First-principles data

1. c-Si, vanadium in an interstitial position, charge +1, spin 2, about D2d symmetry, nucleus: Si with 4 Si at 2.35 to 2.36 Å, 5.95 Å from the atom with the most spin, mean of 8 alike: PBEsol on HSE06 geometries (remark: the ground state is unsure; not a gapped ground state in this method; the isotropic part lacks core polarization) Si-29 contact hyperfine constant -3.43 MHz, anisotropic HF interaction constant b for ²⁹Si (defined by A∥ = a + 2b) -0.20 MHz